formula	system	theory	remark	log10 of the reaction rate per free site (s⁻¹) from the gas at 1 Torr and 150 °C	log10 of the reaction rate per free site (s⁻¹) from the gas at 1 Torr and 250 °C	log10 of the reaction rate per free site (s⁻¹) from the gas at 1 Torr and 350 °C	log10 k (k in s⁻¹) at 150 °C, starting from the adsorbed state	log10 k (k in s⁻¹) at 250 °C, starting from the adsorbed state	log10 k (k in s⁻¹) at 350 °C, starting from the adsorbed state
bare monoclinic WO3(001)	ligand transfer O* + SOCl2 → O-SOCl* + Cl*, which hands Cl to a top W atom (originally bonded to 5 O), 1.08 nm² cell	transition-state theory on HSE06-D3(BJ)//r2SCAN+rVV10	not checked against measurements	-3.8	-3.0	-2.5	-1.3	1.3	3.1